[ωB97X-D3(BJ)] gaseous RhCp(CO)(CNMe)⁻, doublet, anion of: carbonyl(cyclopentadienyl)(methyl isocyanide)rhodium: zero-point vibrational energy (ZPVE) = 3.742 eV
[r²SCAN+rVV10] a 6-layer stack of InSe in AbbA BccB CaaC AbbA BccB CaaC stacking, sites lettered from the bottom, anions in capitals (remark: not checked against measurements): VBM relative to the vacuum level above (at 0.07 of the way from Γ to K) = -5.644 eV, proportion of the valence-band-edge state localised in layer 1 from the bottom = 7 %, proportion of the valence-band-edge state localised in layer 2 from the bottom = 18 %, proportion of the valence-band-edge state localised in layer 3 from the bottom = 26 %, proportion of the valence-band-edge state localised in layer 4 from the bottom = 26 %, proportion of the valence-band-edge state localised in layer 5 from the bottom = 17 %
[PBEsol + Boltzmann transport with a constant mean free path] L12 TaRh3 (space group Pm-3m), r2SCAN structure (remark: not checked against measurements): orbital magnetoresistance with the field perpendicular to the current (three-axis average, field × mean free path = 100 T nm) = 0.33 %, orbital magnetoresistance with the field perpendicular to the current (three-axis average, field × mean free path = 1000 T nm) = 21 %, orbital contribution to the longitudinal magnetoresistance at Bλ = 100 T nm, averaged over x, y and z = 0.069 %, orbital contribution to the longitudinal magnetoresistance at Bλ = 1000 T nm, averaged over x, y and z = 1.6 %
[ωB97M-V/SMD//B3LYP-D4] Si-C bond-breaking step in the aqueous etch of Si(OSiH₃)₃-CH₃ (low-k organosilicate glass cluster model) by two HF, 3 further explicit waters, etchant at 1 mol/L, its parts already together, an alternative to the lowest path found, associative path (remark: this method missed its lab check): Gibbs energy of activation at 25 °C taken as the largest increase from the reactants or any preceding minimum = 183.0 kJ/mol
[rev-vdW-DF2] C₂H₆(a) → 2 CH₃(a) over the Al/Rh-terminated RhAl(110) facet (remark: this method missed its lab check): activation energy (Ea) relative to the adsorbed reactant state = 2.38 eV, transition-state level on the energy profile, with the gas-phase reactant as zero = 2.13 eV
[r2SCAN] alpha-quartz silica (space group P3₂21), H in an interstitial position complexed with substitutional C on the Si site (Hᵢ–C(Si)), charge +1, atom: O with 1 H at 0.97 Å and 1 Si at 1.63 Å, 1.0 Å from the defect: QTAIM atomic charge of O in the ground state = -1.47 e, shift in the QTAIM atomic charge of O from its value in the defect-free crystal = 0.15 e
[HSE06 on r²SCAN geometries] underdense amorphous InGaZnO₄ of density 4.75 g/cm³, O atom (bonded to 1 In, 1 Ga and 1 Zn; 2.89 Å from the defect) at interstitial H (charge +1; as a hydroxyl; nearest metals Zn at 2.4 Å, Ga at 2.5 Å, Ga at 2.6 Å, In at 2.8 Å and In at 3.0 Å) (remark: such values missed their lab check; a learned potential made the glass; includes a lasting rearrangement of the glass): ¹⁷O quadrupolar coupling constant C_Q = 5.87 MHz
[PBEsol ΔSCF on r²SCAN+rVV10 geometries] bare NiSi (010) substrate (Pnma axes, b < a, c), Ru atom (in O3Ru; bonded to 3 O, and to 3 Si and 2 Ni of the surface) of reacted RuO4 (split into O3Ru (on Ni and Si) and O (on Si)), coverage 0.89 per nm² (remark: not checked against measurements; the thin slab distorts; the surface is metastable, as it has a lower form; other products may be lower; less sure for a transition metal in a compound): work-function-corrected Ru 3d5/2 binding energy shift vs. Ru with 4 bonded O neighbours in RuO₄ vapour (Φ of the adsorbate-free surface added) = -10.01 eV
[r²SCAN with a full core hole] glassy Ga₂O₃, O atom (neighbours Ga at 1.91 Å (which has 4 O), Ga at 1.91 Å (4 O), Ga at 1.99 Å (5 O), Ga at 2.23 Å (5 O)), defect-free, quenched sample 3, 1 eV broadening, energy scale calibrated to ZnO's measured peak (remark: not checked against measurements; a learned potential made the glass): cross section at the 1st of 3 maxima in the O K-edge NEXAFS spectrum = 1.43 Mb, σ_abs at O K-edge peak 2 of 3 = 1.03 Mb, O K-edge XANES peak cross-section (peak 3 of 3) = 0.41 Mb
[r²SCAN-D4//ωB97X-D3(BJ)] reactant complex of the gas-phase reaction Mo(MeCp)(CO)2(NO) + Si(OH)4 → Mo(OSi(OH)3)(CO)2(NO) + MeCpH, singlet; second reactant: a molecular model of a silanol, in a model with no Si-H; surface modeled: silica; MeCpH: 1-methylcyclopentadiene (remark: not checked against measurements): enthalpy minus the summed enthalpies of the isolated reactants, all at 298 K = -27.9 kJ/mol
[PBE0-D3(BJ)//ωB97X-D3(BJ)] gas-phase DEA process e⁻ + As(SiH₃) → As + SiH₃⁻ (remark: not checked against measurements): thermodynamic threshold (T = 0 K) = 1.15 eV
[HSE06 on r²SCAN geometries] amorphous In-Ga-Zn-O (In:Ga:Zn = 4:1:1), In atom (bonded to 5 O; to 6 O without the defect; 2.67 Å from the defect) at an O vacancy (charge +2; the missing O was bonded to 3 In and 1 Ga; nearest metals In at 2.2 Å, Ga at 2.2 Å, In at 2.4 Å, In at 2.7 Å and Zn at 3.0 Å) (remark: such values missed their lab check, which had only other elements; a learned potential made the glass; includes a lasting rearrangement of the glass): ¹¹⁵In nuclear quadrupole coupling constant (C_Q) = -228 MHz
[r²SCAN+rVV10 on rescaled PBEsol geometries] molybdenum disilicide (MoSi₂), step edge parallel to [11̄0] between (110) terraces, C11b structure, unreconstructed, one layer high, from the vicinal (1 1 -1) surface with terraces 7.8 Å wide, lowest-energy edge termination in PBEsol at midway chemical potentials, whose least coordinated atom is Si with 5 neighbours, with 1 more Si atom per period than the crystal and its terraces would have (remark: such dipoles came out smaller than the few measured ones): step dipole moment per repeat unit (positive when it reduces the work function) = -0.219 D
[r2SCAN] Zn/Ti co-doped rocksalt AlN with 4.17% Zn and 4.17% Ti on the cation sites, stress-free, one quasi-random Al44Zn2Ti2N48 cell (remark: the same calculation in r2SCAN+rVV10 missed its lab check): E − Ewz = 341.2 meV per formula unit
[r²SCAN+rVV10] free-standing (100) slab of monoclinic (P21/c) Hf₀.₅Zr₀.₅O₂ with 6 cation layers, Hf and Zr in alternate planes, with 2 HF taken up on each face per 27 Å² cell (remark: not checked against measurements; sensitive to the arrangement of H; the k-mesh can miss a band edge): ionisation energy I (mean of top and bottom faces) = 7.95 eV, depth of the conduction band minimum below the vacuum level, averaged over both faces = 3.52 eV, calculated Eg (counting any surface states) = 4.43 eV
[r2SCAN] beta-silicon nitride, substitutional Ce on the Si site (Ce(Si)): Q_Bader(Ce), q = +1 = 2.13 e, Q_Bader(Ce), q = 0 = 2.12 e, Q_Bader(Ce), q = -1 = 1.87 e, Q_Bader(Ce), q = -2 = 1.59 e
[CCSD(T)//ωB97X-D3(BJ)] loss of neutral Sr(O₂CH) on electron ionization of gaseous Sr(O₂CH)₂ to leave a rearranged O₂CH⁺ cation and 2 free electrons (remark: not checked against measurements): thermodynamic threshold (T = 0 K) = 13.16 eV
[PBEsol + transition-state theory with r²SCAN vibrations] cubic ruthenium monosilicide (RuSi) (space group Pm3̄m), Ru_Si-V_Si pair (remark: the same calculation in r2SCAN missed its lab check on diffusion in compounds): log10 Dd (Dd in cm²/s, diffusivity of the defect itself, T = 300 °C) = -18.8
[r²SCAN+SOC + Boltzmann transport with a constant mean free path] orthorhombic LaAl (space group Cmcm), r2SCAN structure, axes c < b < a (remark: the same calculation in r2SCAN missed its lab check; so anisotropic that a polycrystal's value can lie far from the mean): low-field ordinary Hall constant at 295 K for a field applied along the a direction (positive if hole-like) = -12.8 ×10⁻¹⁰ m³/C, normal Hall coefficient at 295 K (low field along b, negative for n-type conduction) = 14.8 ×10⁻¹⁰ m³/C, weak-field ordinary Hall constant at 295 K for a c-axis field (positive if hole-like) = -15.5 ×10⁻¹⁰ m³/C, ordinary ⟨RH⟩ (295 K, B → 0, orientation average) = -4.48 ×10⁻¹⁰ m³/C
[PBEsol (partly with r²SCAN force constants) + T-matrix and Boltzmann transport] MgO (space group Fm-3m), interstitial P, charge +3, no free-carrier scattering, 1e20 defects/cm³ (remark: the same calculation in r2SCAN missed its lab check on dopants that give free carriers; the defect's scattering is probably a little low): lattice thermal conductivity κL at 200 K = 40.1 W m⁻¹ K⁻¹, lattice thermal conductivity κL at 400 K = 24.3 W m⁻¹ K⁻¹, lattice thermal conductivity κL at 600 K = 17.4 W m⁻¹ K⁻¹
[RPBE//r²SCAN+rVV10] Cl-covered Si(001)-2×1, neutral S atom on Si's site, 2.36 nm² cell (remark: r2SCAN+rVV10 missed its lab check; includes a rearrangement of the surface; other bonds change too): energy of the atom in the outermost layer relative to the ninth layer = -1.02 eV
[HSE06 on r²SCAN geometries] amorphous In-Ga-Zn-O (In:Ga:Zn = 4:2:3), In atom (bonded to 6 O; 3.17 Å from the defect) at interstitial H (charge -1; as a hydroxyl; nearest metals In at 2.6 Å, In at 2.8 Å, Zn at 2.8 Å, In at 2.9 Å and Zn at 3.0 Å) (remark: such values missed their lab check, which had only other elements; a learned potential made the glass; it may ionize in a larger cell; metals trap two of the electrons, and in HSE06 such forms are almost never as stable as charge +1): ¹¹⁵In nuclear quadrupole coupling constant (C_Q) = 252 MHz
[PBE0-D3(BJ)//ωB97X-D3(BJ)] gas-phase dissociative ionization e⁻ + Si(vinyl) → Si⁺ + C2H3 + 2 e⁻ (remark: not checked against measurements): thermodynamic threshold (T = 0 K) = 11.66 eV
[r²SCAN+rVV10] tetragonal (P42/nmc) ZrO2 with Sc on 6.25% of the cation sites and compensating vacancies on 1.56% of the O sites, clamped to the polar phase's (001) plane at 0% biaxial strain, in its own lowest orientation, one quasi-random Zr30Sc2O63 cell (remark: not checked against measurements): calculated Eg (counting any defect levels) = 4.36 eV